Calculated properties

According to optB86b-vdW, kesterite-type Cu2ZnGeSe4 has a formation enthalpy of -0.33 eV per atom.